Task: estimate the r²SCAN+rVV10 result for a C atom (in C6H15InN; bonded to 3 H and In) of the adsorbed product of the step O-H* + InMe2(dmp) → O-InMe(dmp)* + CH4 (dmp = 3-dimethylaminopropyl) on hydroxylated wurtzite ZnO(0001), with 5.6 bridging OH per nm² (coverage 0.92 per nm²) (remark: the slab has an unscreened polarization field; the product may have lower forms).
Answer: d_C-H 1.09 angstrom, d_C-In 2.17 angstrom and vertical offset Δz from the highest non-H atom of the pre-adsorption surface 2.7 angstrom